| compound | symmetry | system | method | result |
|---|---|---|---|---|
| Ir2SnSi2 | I4/mmm | 119Sn Mössbauer spectrum | r²SCAN | isomer shift against CaSnO3 or SnO2 (Sn) 2.23 mm/s; quadrupole splitting (Sn) -0.62 mm/s; field gradient Vzz (Sn) 7.42 ×10²¹ V/m²; field gradient's asymmetry (Sn) 0.00 |
| ordered TiNiCuIn0.5Al0.5 | P-4m2, No. 115 | - | r²SCAN | interband ε2 (3 eV) 14; interband ε2 (5 eV) 11 |